First-principles data

Calculations on Y4GaSn3 (space group Pmm2) with r2SCAN yield an average net Bader charge per Y atom of 1.54 e, an average net Bader charge per Ga atom of -1.43 e and an average net Bader charge per Sn atom of -1.58 e. Calculations on C22H18Cu4I4N4S2 (space group P-1) with r²SCAN+rVV10 yield an average net Bader charge per N atom of -1.30 e, an average net Bader charge per H atom of 0.07 e, an average net Bader charge per Cu atom of 0.43 e, an average net Bader charge per C atom of 0.17 e, an average net Bader charge per S atom of 0.09 e and an average net Bader charge per I atom of -0.43 e. Calculations on Sc3HfPt2 (space group Pmc21) with r2SCAN yield an average net Bader charge per Sc atom of 1.51 e, an average net Bader charge per Hf atom of 1.40 e and an average net Bader charge per Pt atom of -2.96 e. With r²SCAN+rVV10, we obtain for C4H9CdCl3N2O (space group P2_1/c, #14) an average net Bader charge per N atom of -1.35 e, an average net Bader charge per H atom of 0.32 e, an average net Bader charge per Cd atom of 1.24 e, an average net Bader charge per C atom of 0.48 e, an average net Bader charge per O atom of -1.23 e and an average net Bader charge per Cl atom of -0.69 e. With r2SCAN, we obtain for V4Ru5Si (space group P4/mmm) an average net Bader charge per V atom of 1.12 e, an average net Bader charge per Ru atom of -1.03 e and an average net Bader charge per Si atom of 0.65 e. With r²SCAN+rVV10, we obtain for C23H16 (space group P-1, #2) an average net Bader charge per C atom of -0.03 e and an average net Bader charge per H atom of 0.04 e. Calculations on TiVCP (space group P6_3mc, #186) with r2SCAN yield an average net Bader charge per Ti atom of 1.61 e, an average net Bader charge per V atom of 1.41 e, an average net Bader charge per C atom of -1.83 e and an average net Bader charge per P atom of -1.18 e. With r2SCAN, we obtain for Ni20Al3B6 (space group Fm-3m) an average net Bader charge per Ni atom of -0.21 e, an average net Bader charge per Al atom of 2.01 e and an average net Bader charge per B atom of -0.30 e. With r2SCAN, we obtain for Ir2InGa2 intermetallic (space group P4/mbm, #127) an average net Bader charge per Ir atom of -1.04 e, an average net Bader charge per In atom of 0.64 e and an average net Bader charge per Ga atom of 0.72 e. With r²SCAN+rVV10, we obtain for C32H36Al2Cl2CrN2S2 (space group P-1) an average net Bader charge per N atom of -1.45 e, an average net Bader charge per H atom of 0.02 e, an average net Bader charge per Cr atom of 1.33 e, an average net Bader charge per Al atom of 2.37 e, an average net Bader charge per C atom of -0.08 e and an average net Bader charge per S atom of 0.15 e. Calculations on Mn3Sc3S8 (space group C2/m) with r2SCAN yield an average net Bader charge per Mn atom of 1.31 e, an average net Bader charge per Sc atom of 1.89 e and an average net Bader charge per S atom of -1.20 e. Calculations on Ga2CrVO6 (space group R3) with r²SCAN+U yield an average net Bader charge per Ga atom of 1.99 e, an average net Bader charge per Cr atom of 1.88 e, an average net Bader charge per V atom of 1.97 e and an average net Bader charge per O atom of -1.30 e.